At the DD-PBE0 on HSE06 geometries level, a Cu-for-Al substitution in alpha-aluminum(III) oxide (#167) (charge 0, spin 1, about C3 symmetry, nucleus: Al with 6 O at 1.86 to 1.97 Å, 2.79 Å from the atom with the most spin, mean of 3 alike) shows a quadrupole coupling constant C_Q(²⁷Al) of 1.58 MHz and a net spin within the atom's Voronoi cell of -0.003 electrons.
At the r2SCAN on HSE06 geometries level, a P-for-Al substitution in 2H-aluminium nitride (charge -1, spin 1/2, about Cs symmetry, nucleus: Al with 4 N at 1.82 to 1.91 Å, 3.5 Å from the atom with the most spin, mean of 2 alike) (remark: this charge is never the stable one) shows a quadrupole coupling constant C_Q(²⁷Al) of -6.45 MHz and a net spin within the atom's Voronoi cell of 0.002 electrons.